Simulation summary

Calculations on TiTa2Si6 [C222] with DFT-PBE yield a ΔEf of -0.52 eV atom⁻¹.

With RPBE, we obtain for In7NP3As3 [Imm2] (+0.75% biaxial strain in the (001) plane) (remark: doubtful: the gap is so narrow that the bands may be crossed or inverted) a theoretical minimum direct energy gap of 0.057 eV.

Calculations on LuLiRb2Cl6 [R-3m, No. 166] (in the unit cell of Cs2LiLuCl6) with DFT-HSE06 yield a theoretical minimum direct energy gap of 6.519 eV.

Calculations on CuAgYBaO5 [P4mm, No. 99] (biaxially strained by -0.5% in the (001) plane) with DFT-PBE yield a magnetic moment of 0.05 μ_B/atom.

With r2SCAN+rVV10, we obtain for ordered W0.25Mo0.75Se0.5Te1.5 [Imm2, No. 44] (+2.25% shear, axes [001] and [100]) a conduction-band effective mass of 0.78 m_0.

With MACE-MPA-0 (machine-learned potential), we obtain for ordered CdZr0.5Hf0.5O3 [P4/mmm, No. 123] a ΔEf of -2.33 eV atom⁻¹.

With MACE-MPA-0 (machine-learned potential), we obtain for Ga2InLuO6 [R3, No. 146] a ΔEf of -2.35 eV atom⁻¹.

With LAK, we obtain for In2SbBi [P4mm, No. 99] (at 1.5 gigapascals) a N(EF) of 0.268 states/eV per atom.

With EAM (force field), we obtain for NiAg [P4/mmm] an isotropic shear modulus μ (Hill approximation) of 37.53 GPa, an aggregate Young's modulus Y (VRH) of 102.5 GPa, an elastic constant C11 of 188.4 GPa, an elastic constant C12 of 80.05 GPa, an elastic constant C13 of 115.0 GPa and an elastic constant C33 of 147.2 GPa.

Calculations on ordered Na0.5Li0.5AsF6 [R-3m, No. 166] with DFT-r2SCAN yield a conduction-band effective mass of 1.07 m_0.

Calculations on SrPbTi2O6 [P4mm] with DFT-PBEsol yield a mh* (harmonic average over directions) of 0.493 m_0.

Calculations on Co2CO [P-6m2, No. 187] with DFT-PBE yield a magnetic moment of 0.52 μ_B/atom.

With DFT-PBEsol, we obtain for 2H-gallium arsenide (under uniaxial strain of +1.5% in the [0001] direction) an elastic strain energy of 2.206 meV/atom and a σ_uniaxial (tensile > 0) of 2.060 GPa.

With DFT-PBEsol, we obtain for PbCs2GeBr6 [Fm-3m, No. 225] a ΔEf of -1.33 eV atom⁻¹.

Calculations on Cd2SbBr [P3m1, No. 156] with DFT (LDA) yield a cell volume per atom of 32.6 Å3/atom.

Calculations on Ti2ZrSr3O9 [Cmmm, No. 65] with DFT-r2SCAN yield a cell volume per atom of 12.8 Å3/atom.